Calculated properties

| compound | symmetry | case | method | remark | result |
|---|---|---|---|---|---|
| CH<sub>3</sub>OH* → CH<sub>3</sub>* + OH* on Mo(110) precovered with 8.0 O atoms/nm² | - | 1.12 nm² cell | rev-vdW-DF2 | not checked against measurements | reaction energy for separately adsorbed reactants and products -1.27 eV |
| theta-alumina | - | Si<sub>Al</sub>-Mg<sub>Al</sub>, charge -1, spin 1/2, on the Al site with 4 O at a mean 1.77 Å and the Al site with 6 O at a mean 1.93 Å, about C1 symmetry, nucleus: Al with 6 O at 1.86 to 2.00 Å, 3.27 Å from the atom with the most spin | r2SCAN on HSE06 geometries | this charge is never the stable one; the isotropic part lacks core polarization | ²⁷Al Fermi contact coupling A<sub>iso</sub> 50.9 MHz; b(²⁷Al) = (A<sub>∥</sub> − A<sub>iso</sub>)/2 2.20 MHz |
| amorphous multicomponent oxide with In, Ga and Zn cations in a mole ratio of 2:1:3 | - | O atom (bonded to 1 In and 2 Zn; to 1 In and 3 Zn without the defect; 1.97 Å from the defect) at interstitial H (charge -1; as a hydroxyl; nearest metals Zn at 2.5 Å, In at 2.7 Å, Zn at 2.7 Å, Zn at 2.8 Å and In at 3.1 Å) | HSE06 on r2SCAN geometries | such values missed their lab check; a learned potential made the glass; metals trap two of the electrons, and in HSE06 such forms are almost never as stable as charge +1; includes a lasting rearrangement of the glass | ¹⁷O quadrupolar coupling constant C_Q 3.79 MHz |
| the reaction Zr(CH3C(CH2)CH3)Cl3* → ZrCl3* + CH3C(CH2)CH3* on Al-terminated D023-ZrAl3(110) | - | - | optB88-vdW//rev-vdW-DF2 | this method puts whole depositions too far uphill | reaction energy for separately adsorbed reactants and products 0.45 eV |
| amorphous multicomponent oxide with In, Ga and Zn cations in a mole ratio of 3:2:1 | - | O atom (bonded to 1 In, 1 Ga and 1 Zn; 2.52 Å from the defect) at interstitial H (charge +1; as a hydroxyl; nearest metals Ga at 2.4 Å, Zn at 2.7 Å, In at 2.7 Å, Ga at 2.8 Å and In at 3.2 Å) | r²SCAN | such values missed their lab check; a learned potential made the glass | ¹⁷O quadrupolar coupling constant C_Q 4.89 MHz; asymmetry parameter η of the electric field gradient tensor 0.84 |
| gas-phase dissociative ionization e⁻ + BMe2(Me-amd) → BMe2⁺ + Me-amd + 2 e⁻ | - | Me-amd: N,N'-dimethylacetamidinato | B2GP-PLYP-D3(BJ)//ωB97X-D3(BJ) | not checked against measurements | thermodynamic threshold (T = 0 K) 11.17 eV |
| a-InGaO (In:Ga = 1:2) | - | Ga atom (neighbours O at 1.80, 1.83 and 2.02 Å; H at 1.55 Å; nearest metal In at 2.99 Å; 1.55 Å from the defect) at an O vacancy holding two H (charge 0; as two H on metals; the missing O was bonded to 2 Ga; nearest metals Ga at 1.7 Å, Ga at 1.9 Å, Ga at 2.6 Å, In at 3.4 Å and In at 3.5 Å) | r²SCAN | such values missed their lab check; a learned potential made the glass; includes a lasting rearrangement of the glass | C_Q (e²qQ/h) of ⁷¹Ga 37.6 MHz; asymmetry parameter η of the electric field gradient tensor 0.61 |
| a-InGaO (In:Ga = 1:5) | - | O atom (of a hydroxyl; neighbours Ga at 2.00 Å (which has 5 O), In at 2.17 Å (6 O), In at 2.43 Å (5 O); H at 0.981 Å; 0.98 Å from the defect) at an O vacancy holding two H (charge +2; as one H on metal and a hydroxyl; the missing O was bonded to 3 Ga; nearest metals Ga at 1.9 Å, Ga at 2.2 Å, Ga at 2.3 Å, In at 3.5 Å and Ga at 3.7 Å) | r2SCAN ΔSCF | a learned potential made the glass; without the cell's charged background, about 0.2 eV higher per unit of positive charge | E<sub>B</sub>(O 1s) − ⟨E<sub>B</sub>(O 1s, defect-free film)⟩ 1.37 eV |
| RuAl | Pm-3m | Os on Ru's site, rich limits set by the pure elements or spontaneous vacancies, ignoring other compounds | RPBE on r2SCAN geometries | not checked against measurements | heat of solution of bulk osmium at the Ru-rich limit 0.55 eV; heat of solution of bulk osmium at the Al-rich limit -0.72 eV |
| C<sub>2</sub>H<sub>2</sub>* → CHC* + H* step on the (101) face of Al/Cu-terminated θ-CuAl<sub>2</sub> | - | - | RPBE//rev-vdW-DF2 | not checked against measurements | reaction energy for separately adsorbed reactants and products 0.90 eV |
| (111)-oriented polar orthorhombic Hf<sub>0.5</sub>Zr<sub>0.5</sub>O<sub>2</sub> (space group Pca2_1) between short-circuited (0001)-oriented ruthenium electrodes | - | 6 cation planes thick, ordered alloy, hcp Ru strained to fit the film, abrupt single-domain model, polarization counted from cubic fluorite, with Nb in place of the metal of the electrode's first plane at its top interface, polarized away from the top interface | TASK on r2SCAN+rVV10 geometries | the same calculation in HSE06 missed its lab check | Schottky barrier for electrons Φ<sub>Bn</sub> (P away from the contact) 1.22 eV; conduction-band offset from the electrode Fermi level (P toward the interface) 2.38 eV; Schottky barrier for holes Φ<sub>Bp</sub> (P away from the contact) 4.11 eV; hole SBH at the interface on the head side of the polarization vector 2.95 eV |
| reaction CH3* → CH2* + H* on Si-terminated tetragonal MoSi2(112) precovered with 6.5 CH3 per nm² | - | 1.24 nm² cell | r2SCAN+rVV10//rev-vdW-DF2 | the same calculation in rev-vdW-DF2 missed its lab check on clean surfaces' barriers; the surface itself rearranges; the layer rearranges into a higher form than its reference, and a lower one may exist; the layer has a lower arrangement that the search missed; may include a further rebuilding of the surface | intrinsic activation energy of the surface step, from the adsorbed reactant 0.29 eV |
| elementary step cyclo[CCHCH<sub>2</sub>CHCCHCH<sub>2</sub>CH]* + O* -> cyclo[CCCH<sub>2</sub>CHCCHCH<sub>2</sub>CH]* + OH* on the Pt(111) surface | - | - | harmonic transition-state theory on RPBE//rev-vdW-DF2 | - | log10 k<sub>fwd</sub> (s⁻¹ per site, unit coverages) at 200 °C -1.1; log10 k<sub>fwd</sub> (s⁻¹ per site, unit coverages) at 300 °C 1.5; log10 k<sub>fwd</sub> (s⁻¹ per site, unit coverages) at 400 °C 3.3; log10 k<sub>b</sub> (s⁻¹ per site, unit coverages) at 300 °C 2.9 |
| reaction Ir(EtCp)(cod)* → Ir(cyclo[C(CHCH3)CHCHCHCH])(cod)* + H* on Ir(211) precovered with 5.5 H per nm² | - | 1.82 nm² cell, cod: 1,5-cyclooctadiene | harmonic transition-state theory on rev-vdW-DF2 | this method missed its lab check on clean surfaces' barriers; an adsorbate's ring lies on the surface, and has nearly left its metal; may be too fast, as any rise to the separated fragments isn't counted | log10 of the forward rate constant in s⁻¹ at 200 °C 7.0; log10 of the forward rate constant in s⁻¹ at 300 °C 8.0; log10 of the forward rate constant in s⁻¹ at 400 °C 8.7 |
| α-cristobalite SiO<sub>2</sub>(101) surface with 4.9 single silanol groups per nm² | - | band of the O-C stretch of CH3 bonded to O (one mode per cell) at the reacting site after the step O-HfCl3* + MeOH → O-HfCl2(OMe)* + HCl (earlier: HfCl4 binds at O-H and loses Cl as HCl), 1.6 nm² cell | PBEsol | such values missed their lab check in r2SCAN+rVV10; the product may have lower forms | harm. freq. 1109 1/cm |
| gas-phase ligand-exchange reaction SnH<sub>2</sub>Cl<sub>2</sub> + SiH<sub>4</sub> → SnH<sub>3</sub>Cl + SiH<sub>3</sub>Cl | - | - | transition-state theory with Eckart tunneling on ωB97M-V//ωB97X-D3(BJ) | not checked against measurements | log₁₀ of the rate coefficient in cm³ molecule⁻¹ s⁻¹ at 100 °C in the high-pressure limit -32.3; log₁₀ of the rate coefficient in cm³ molecule⁻¹ s⁻¹ at 200 °C in the high-pressure limit -28.2; log₁₀ of the rate coefficient in cm³ molecule⁻¹ s⁻¹ at 300 °C in the high-pressure limit -25.5; log₁₀ of the rate coefficient in cm³ molecule⁻¹ s⁻¹ at 400 °C in the high-pressure limit -23.6 |
| SiFI3* ⟶ SiI3* + F* on the Si-terminated ZrSi2(021) surface (c < a < b) | - | - | optB88-vdW//rev-vdW-DF2 | not checked against measurements | reaction energy for separately adsorbed reactants and products -0.98 eV |
| wurtzite Al<sub>0.86</sub>B<sub>0.14</sub>N(0001) thin-film capacitor with its top and bottom Al(111) electrodes shorted together | - | 8 cation planes thick, ordered alloy with zigzag chains of the rarer cation, fcc Al strained to fit the film, abrupt single-domain model | r2SCAN+rVV10 | not checked against measurements | bulk ⟨Δz⟩ (mean out-of-plane polar cation–anion offset) 0.56 Å |
| gaseous ZnMeEt | - | name: ethyl(methyl)zinc | G0W0@ωB97X-D3(BJ)//ωB97X-D3(BJ) | not checked against measurements | binding energy of occupied level 2, counted from the highest, with levels of like energy grouped 11.1 eV; binding energy of occupied level 3, counted from the highest, with levels of like energy grouped 12.3 eV; binding energy of occupied level 4, counted from the highest, with levels of like energy grouped 12.6 eV; binding energy of occupied level 5, counted from the highest, with levels of like energy grouped 13.5 eV; binding energy of occupied level 6, counted from the highest, with levels of like energy grouped 14.3 eV; binding energy of occupied level 7, counted from the highest, with levels of like energy grouped 14.9 eV |
| Li-doped rocksalt Zn<sub>0.67</sub>Mg<sub>0.33</sub>O with 4.17% cation substitution and charge-compensating vacancies on 2.08% of the oxygen sites | - | stress-free, one quasi-random Zn30Mg16Li2O47 cell | PBEsol | the same calculation in r2SCAN+rVV10 missed its lab check | energy referenced to the wurtzite polymorph 39.9 meV per formula unit |
| H in-diffusion at Si-terminated TaSi<sub>2</sub>(10-12) | - | the most weakly bound atom of an adsorbed layer of 9.8 H atoms/nm² (10 per cell), with the others left on the surface, from its most stable site on the surface to that up to 2.15 Å deep | rev-vdW-DF2 | not checked against measurements; metastable, as a structure with another adatom moved lies lower | E<sub>a</sub> (overall, without ZPE) 1.16 eV; ZPE correction to E<sub>a</sub> -0.03 eV; pre-exp. factor (300 °C) 9.4e+12 s⁻¹ |
| SiHCl3 adsorbed on Ni/Si-terminated NiSi(111) precovered with 1.9 Me-amd per nm² | - | 1.54 nm² cell, Me-amd: N,N'-dimethylacetamidinate | r2SCAN+rVV10//rev-vdW-DF2 | the same calculation in rev-vdW-DF2 missed its lab check on clean surfaces; the clean surface's cell may differ in width | change in adsorption energy relative to the clean surface (positive = weaker binding) -0.21 eV |
| cubic rocksalt (B1) AlN with lithium and phosphorus substituting 12.5% and 12.5% of the cations, respectively | - | stress-free, one quasi-random Al36Li6P6N48 cell | r2SCAN+rVV10 | - | effective number of nearest neighbors of N 5.2; average bond length l<sub>av</sub> of N 1.970 Å |
| amorphous multicomponent oxide with In, Ga and Zn cations in a mole ratio of 1:4:1 | - | Ga atom (bonded to 4 O at 1.81 to 1.89 Å) (the lower in coupling of 2 such), defect-free, quenched sample 8 | r2SCAN with semicore states | such values missed their lab check; a learned potential made the glass | C_Q (e²qQ/h) of ⁷¹Ga -24.4 MHz |